Simulation summary

Within GGA-PBEsol, a neutral F vacancy in RbLiSiF6 (P312) (27-atom cell, from the pure elements) is found to have an energy of formation of 6.30 eV.